First-principles data

sapphire (Al2O3), germanium–yttrium defect pair (Ge_Al–Y_Al), charge 0, spin 1/2, about C3 symmetry, nucleus: O with 4 Al at 1.83 to 1.99 Å, 4.19 Å from the atom with the most spin, mean of 3 alike by PBEsol on HSE06 geometries (remark: this charge is never the stable one) => Fermi contact hyperfine coupling a_iso of ¹⁷O -6.67 MHz, A_dip(¹⁷O) (A∥ = A_iso + 2A_dip) -0.83 MHz, ¹⁷O quadrupolar coupling constant C_Q 2.04 MHz, Voronoi spin population of the atom 0.006 electrons
monoclinic HfO2 [#14], scandium–scandium defect pair (Sc_Hf–Sc_Hf), charge -1, spin 1/2, about C1 symmetry, nucleus: O with 3 Hf at 2.04 to 2.18 Å, 2.71 Å from the atom with the most spin by DD-PBE0 on HSE06 geometries (remark: this charge is never the stable one) => Fermi contact hyperfine coupling a_iso of ¹⁷O -10.4 MHz, A_dip(¹⁷O) (A∥ = A_iso + 2A_dip) -8.85 MHz, Voronoi spin population of the atom 0.050 electrons